- beta-Ga2O3 in C2/m, N_{O}–S_{O}, net charge -1, at one O lattice position having 4 Ga atoms 1.87 to 2.07 Å away and another having 3 Ga atoms 1.84 to 1.94 Å away: r2SCAN (remark: such values missed their lab check) ΔEB(O 1s) relative to the perfect crystal (initial state, mean of 2 atoms 2.4 Å from the defect centre) -0.81 eV, O 1s XPS binding energy shift from the pristine host (initial-state approximation, one atom 2.8 Å away from the defect center) -0.34 eV, ΔEB(O 1s) relative to the perfect crystal (initial state, mean of 2 atoms 3.8 Å from the defect centre) -0.49 eV, ΔEB(O 1s) relative to the perfect crystal (initial state, mean of 2 atoms 3.9 Å from the defect centre) -0.45 eV
- monoclinic HfO2, Ti_{Hf}–Y_{Hf}, net charge -1 e: r2SCAN (remark: such values missed their lab check) O 1s BE(defective) − BE(pristine), initial state only, single atom, higher-valued of 2 kinds of site at 4.1 Å from the defect centre -0.27 eV